Computed values

2H-molybdenum diselenide; r2SCAN+rVV10; magnetic moment per atom: 0.00 μB per atom
CuSe (F-43m); r2SCAN, from the Fermi surface; directionally averaged Drude plasma energy: 5.82 eV
zinc aluminate spinel (Fd-3m, no. 227), temperature: 300; HSE06; largest eigenvalue of the κ_l tensor at 300 K (HSE06 + BTE): 29.38 W/(m·K); directionally averaged lattice thermal conductivity κ_L of the isotopically pure crystal at 300 K from the HSE06 phonon BTE: 30.36 W/(m·K); four-phonon scattering fraction for heat-carrying phonons at 300 K (BTE, HSE06): 2.5 %; Λ_50 at 300 K (phonon BTE, HSE06): 115.4 nm; a-axis lattice thermal conductivity at 300 K (BTE, HSE06): 29.38 W/(m·K); κ_ph,b (300 K, HSE06 BTE): 29.38 W/(m·K) [observed: thermal conductivity 27.3 W/(m K) (ceramic, 97.0% dense, xenon flash)]
mercury cadmium zinc antimonide HgCd2ZnSb4 (P21, no. 4), (010) surface plane; r2SCAN; specific surface energy: 0.36 J/m2
K3Au2 (P42/mnm); r2SCAN; 300 K resistivity of 8-nm-wide square nanowires calculated with the r²SCAN functional: 37.4 μΩ·cm
GaAl3Sb4 (I-42m); r2SCAN+rVV10; atomic volume: 29.0 Å^3/atom
magnesium tungsten oxide Mg4WO5 (I4/m, no. 87); r2SCAN+U; atomic volume: 9.8 Å^3/atom
chalcopyrite LiGaTe2 (I-42d); r2SCAN+rVV10; pressure coefficient of the mean refractive index: 12.46 10⁻³ per GPa; maximum stress-optic constant C: 47.55 per TPa; largest longitudinal-mode acousto-optic figure of merit: 11.70 10⁻¹⁵ s³/kg; Brillouin figure (n⁷p²/ρv)_max: 283.3 10⁻⁹ m² s/kg
Ca2AgCuO4 (Cmce); r2SCAN with independent particles and HSE06's gap, where absorption reaches 1 per μm (remark: by direct transitions alone, 0.10 eV above the indirect gap); photon energy at which the absorption coefficient reaches 1 μm⁻¹: 1.01 eV
CaMg5Ta2O2N6 (P1); r2SCAN; magnetic moment per atom: 0.00 μB per atom
Cu(SCN)2 (copper(II) thiocyanate) (P-1, no. 2); r2SCAN+rVV10; enthalpy of formation: 0.23 eV/atom
strontium cadmium oxide SrCd3O4 (Cmmm, no. 65); HSE06; calculated smallest direct band-gap energy E_g,dir: 1.43 eV; mass density: 7.29 g/cm³; E_hull (compound itself excluded from the hull): 20 meV/atom